amorphous SiO2 with 4.1 OH per nm², HfCl4 adsorbed on a full inhibitor layer of 2,2,6,6-tetramethyl-3,5-heptanedione (enol) (bound by Hthd + OH* → C11H19O2* + H2O; 1.4 per nm²), 1.45 nm² cell by HSE06-D3(BJ)//r2SCAN+rVV10 (remark: not checked against measurements; one patch of a glass that a learned potential made; the reference layer relaxed to a lower form; the slab has a lower form) => non-dissociative adsorption energy (negative if bound) -1.08 eV